Calculated properties

## tetragonal GaMn4CuSe8 (space group I-4m2), neutral point defect V_{Mn}, 28-atom cell
DFT-HSE06 results
electronic density of states near the Fermi level (within about 0.4 eV): 0.259 states/eV per atom
spin polarisation of the electronic states near the Fermi level: 95.95 %
net μ_spin per cell: 25 μB
highest spin magnetic moment among all atomic sites: 4.188 μB

## ZrGe3S2Se6 (space group P1)
rev-vdW-DF2 results
electronic density of states near the Fermi level (within about 0.4 eV): 0.379 states/eV per atom

## cubic Zn2ZrSc (space group Fm-3m), neutral point defect V_{Sc}, 32-atom cell
DFT-r2SCAN results
electronic density of states near the Fermi level (within about 0.4 eV): 0.780 states/eV per atom

## 211 MAX phase AlNb2C
r²SCAN+D3(BJ)-ATM+SOC results
electronic density of states near the Fermi level (within about 0.4 eV): 0.346 states/eV per atom

## monoclinic Co3ZrSi2 (space group C2/m), neutral point defect H_{i}, 36-atom cell
r²SCAN+rVV10 results
electronic density of states near the Fermi level (within about 0.4 eV): 0.589 states/eV per atom

## A15 Nb3Ge, point defect Zn_{Nb}, 1 in 24
HISS results
electronic density of states near the Fermi level (within about 0.4 eV): 0.632 states/eV per atom

## tetragonal VNbGe2Sb2 (space group P4mm), neutral point defect Sb_{V}, 24-atom cell
DFT-PBEsol results
electronic density of states near the Fermi level (within about 0.4 eV): 0.461 states/eV per atom

## hexagonal TaHfB4 (space group P6/mmm)
HISS results
electronic density of states near the Fermi level (within about 0.4 eV): 0.195 states/eV per atom

## hexagonal Nb5Si3, point defect Bi_{Si}, 8.33% Bi
DFT-r2SCAN results
remark: doubtful: the average over energy may be far from the value at the Fermi level itself, and can even change the other way
electronic density of states near the Fermi level (within about 0.4 eV): 0.555 states/eV per atom

## hexagonal Ag7Au4 (space group P-6m2), neutral point defect V_{Au} (11-fold site), 33-atom cell
HSE12s results
electronic density of states near the Fermi level (within about 0.4 eV): 0.220 states/eV per atom

## tetragonal In4Ti2Ca (space group I4/mmm)
DFT (LDA) results
electronic density of states near the Fermi level (within about 0.4 eV): 0.814 states/eV per atom

## trigonal Al6Cu3Co (space group P3m1), point defect Zn_{Al} (site 6 of 6), 1 in 18
WC results
electronic density of states near the Fermi level (within about 0.4 eV): 0.210 states/eV per atom

## Zr4InTe8 (space group R-3m), neutral Te vacancy (3-fold site), 26-atom cell
DFT-PBEsol results
electronic density of states near the Fermi level (within about 0.4 eV): 0.500 states/eV per atom

## monoclinic Sb8Te3 (space group C2/m), neutral point defect V_{Sb} (site 2 of 4), 33-atom cell
HSEsol results
electronic density of states near the Fermi level (within about 0.4 eV): 0.241 states/eV per atom

## rhombohedral SnCo8Ta3 (space group R3m)
DFT-PBEsol results
electronic density of states near the Fermi level (within about 0.4 eV): 1.347 states/eV per atom
spin polarisation of the electronic states near the Fermi level: -17.10 %
highest spin magnetic moment among all atomic sites: 0.417 μB

## hexagonal Ir3La7 (space group P63mc)
DFT-r2SCAN results
electronic density of states near the Fermi level (within about 0.4 eV): 1.021 states/eV per atom